We ran DFT-PBE on a neutral O vacancy defect (Vac(O)) (4-fold site) in CaCu2O3 (Pmmn) (24 atoms per supercell) and found that its max. displacement of host atoms is 0.297 Å.